At the DFT-HSE06 level, the oxygen vacancy in an orthorhombic Hf₀.₅Zr₀.₅O₂ capacitor with TiN(111) electrodes and 5.6 additional oxygen atoms per nm² (interface #2, 1.3 Å from the electrode's outermost atomic layer, first shell of 3 Ti and 1 Zr, 6.3×10¹³/cm²) (remark: one site in one model; run without spin) shows a number of electrons transferred from the defect to the electrode (Bader) of 0.82.